Calculated properties

compound  space group  theory  enthalpy of formation [eV atom⁻¹]  measured
niobium oxide (Nb2O5)  #55  PBEsol  -2.63  Nb2O5 (phase not stated): formation enthalpy = -1910 kJ/mol, or -2.83 eV/atom (298 K)